Within r2SCAN+rVV10, a freestanding (011)-oriented HfO2 thin film 8 cation layers thick, cut from the ferroelectric orthorhombic Pca2_1 phase (polar along c, each face carrying 1 × 2 Cl in place of 1 O per 37 Å²) (remark: not checked against measurements; it may have no barrier to the lower form; only metastable; the k-mesh can miss a band edge) is found to have an ionization energy at the positive polar face of 6.97 eV, an IP (P⁻ surface) of 8.36 eV, a χ (P⁺ surface) of 3.79 eV, a P− surface electron affinity of 5.18 eV and a computed band gap (counting any surface states) of 3.18 eV.